| Formula | System | Functional | Remark | Mean bond length of Sr [Å] | Shortest bond of Sr [Å] | Effective coordination number of Sr | Largest displacement of Sr from its ideal site [Å] | Mean bond length of Zr [Å] | Shortest bond of Zr [Å] |
|---|---|---|---|---|---|---|---|---|---|
| Al-doped SrZrO3 perovskite with 1 Al on Zr sites and 1 interstitial hydrogen per 8 f.u. | lowest arrangement found, stress-free, space group P1 | r2SCAN+rVV10 | not checked against measurements | 2.695 | 2.496 | 8.6 | 0.39 | 2.090 | 2.030 |
| SrZrO3 perovskite (2 Y_Zr + 1 O vacancy per 8 f.u.) | lowest arrangement found, stress-free, space group Pm | r2SCAN+rVV10 | not checked against measurements | 2.650 | 2.428 | 7.1 | 0.32 | 2.104 | 2.081 |